DFT results

2H-aluminium nitride, O_N-O_N complex, charge -1, spin 1/2, about C1 symmetry, nucleus: Al with 1 O at 1.91 Å and 3 N at 1.93 to 1.98 Å, with the most spin
functional: PBEsol on HSE06 geometries
remark: this charge is never the stable one; the isotropic part lacks core polarization
isotropic ²⁷Al HFCC: 194 MHz
b(²⁷Al) = (A_∥ − A_iso)/2: 11.8 MHz

θ-Al2O3 (C2/m), Mg on Al's site next to interstitial H, charge +1, spin 1/2, on the Al site with 6 O at a mean 1.93 Å, about C1 symmetry, nucleus: Al with 6 O at 1.87 to 1.98 Å, 1.98 Å from the atom with the most spin
functional: HSE06
remark: HSE06, which gave the structure, may spread the hole too far; the isotropic part lacks core polarization
isotropic ²⁷Al HFCC: -15.0 MHz
b(²⁷Al) = (A_∥ − A_iso)/2: 1.01 MHz